Simulation summary

amorphous In-Ga-Zn oxide (In:Ga:Zn = 1:1:4), Zn atom (bonded to 3 O; to 4 O without the defect; 1.71 Å from the defect) at an O vacancy with one H 3.0 Å away (charge -1; as H on metal; the missing O was bonded to 1 In and 2 Zn; the metals nearest to the vacant site are In at 1.5 Å, Zn at 1.7 Å, Zn at 2.6 Å, Ga at 3.1 Å and Zn at 3.1 Å); r2SCAN (remark: not checked against measurements; a learned potential made the glass; metals trap two of the electrons, and in HSE06 such forms are almost never as stable as charge +1; without the cell's charged background, about 0.2 eV higher per unit of positive charge; with the core hole its sign may differ); initial-state zinc 1s core-electron binding energy minus its mean value in the film without defects: 0.64 eV; initial-state contribution to the Zn 1s binding energy shift, referenced to the same atom with no defect present: 0.79 eV
borosilicate glass with four B to 15 Si (modelled as Si30B8O72), one triplet O2 molecule; rev-vdW-DF2 on r2SCAN+rVV10 geometries (remark: not checked against measurements; the glass is a bond-switching model; the search can miss sites where the gas takes an electron or reacts); ΔE_sol (free gas → lowest-energy site, negative if exothermic, median over 5 cells): -0.27 eV